Simulation summary

crystal; symmetry; case; method; result
Al1 Fe3 Nb2; P4/mmm, #123; -; PET-OMat-S (machine-learned potential); frequency of the lowest Γ-point optical mode (negative values denote imaginary frequencies) 100.9 cm^-1
C20H14N4; P-1, #2; at 6 gigapascals; vdW-DF2; directionally averaged hole effective mass (harmonic mean) 1.382 mₑ
Sr3CoC3P2N; Pm; -; r2SCAN; formation energy from the elements -0.46 eV atom⁻¹
In3 Mn1 Ru2; P4/mmm, #123; -; PBEsol; volume 16.3 Å³/atom
S1 Se1 Zr2; C2/c, #15; -; PET-OMat-S (machine-learned potential); volume 19.5 Å³/atom
Al4 Cr3 Ga4; Cm, #8; -; HSE06; calculated energy gap 0.00 eV
Ag2 B1; P63/mmc, #194; -; r2SCAN; bulk modulus K 112 GPa
alpha-calcium fluoride; -; under uniaxial strain of -1% in the [111] direction; TASK; effective mass of electrons 2.21 mₑ